DFT results

SnCu<sub>2</sub>Br<sub>6</sub> [R-3, #148], ion: Cu, by: vacancy, directions: 1 by HSE06 (on a learned potential's structures, which DFT didn't relax again where its forces were small, with any size correction from that potential's own relaxations, and in HSE06's lattice) (remark: here with no correction for the supercell's size) → migration barrier for Cu by vacancies along the easiest path, by HSE06 0.24 eV